compound; case; theory; remark; result
the reaction CH3CHCH* → CH3CCH* + H* on Al/Cu-terminated θ-CuAl2(101); -; rev-vdW-DF2; not checked against measurements; reaction energy at infinite separation of the adsorbed species 0.21 eV
reaction Ir(acac)(CO)2* + H* → Ir(CO)2* + Hacac* on Ir(100); Hacac: acetylacetone (enol), acac: acetylacetonate; r2SCAN+rVV10//rev-vdW-DF2; this method puts whole depositions too far uphill; reaction energy at infinite separation of the adsorbed species -0.44 eV
reaction CH3OH* → CH3* + OH* on Rh(111) precovered with 1.3 hfac per nm²; 1.57 nm² cell, hfac: hexafluoroacetylacetonate; rev-vdW-DF2; not checked against measurements; reaction energy at infinite separation of the adsorbed species 0.01 eV
α-cristobalite SiO2(101) with 4.9 single silanols per nm²; "reaction In-O-H* + InMe3 → In-O-InMe2* + CH4 (next cycle's ligand exchange; following O-H* + InMe3 → O-InMe2* + CH4 and then O-InMe2* + H2O → O-InMe(OH)* + CH4 and then O-InMe(OH)* + H2O → O-In(OH)2* + CH4; the grafted In is bonded to one O and one OH of the surface), 1.63 nm² cell"; r2SCAN+rVV10; "not checked against measurements; other bonds change too; the reference surface relaxed to a lower form; the starting fragment isn't quite the equation's"; "ΔE from infinitely separated reactants to infinitely separated products -1.87 eV; reaction energy from isolated reactants to adsorbed products (before desorption) -2.09 eV; desorption energy E_des of the gaseous product 0.21 eV"